DFT results

At the rVV10 level, V2PtS4Se2 in P3m1 shows a calculated bandgap energy of 0.00 eV.